With r2SCAN+rVV10, we obtain for a short-circuited capacitor of tetragonal P4mm PbZr0.5Ti0.5O3(001) with Rh-terminated RhAl(001) electrodes (16 cation planes thick, ending in (Zr,Ti)O2 below and PbO above, ordered alloy, CsCl-type RhAl strained to fit the film, abrupt single-domain model, polarized toward the top interface, at the interface that the polarization points toward) (remark: not checked against measurements; the electrode is strained by up to 5.2%) an area-normalised count of contacts from film lead to electrode rhodium of 6.3 per nm², a length of the shortest contact between lead in the film and rhodium in the electrode of 2.62 Å and an avg. contact length, film Pb to electrode Rh of 2.62 Å.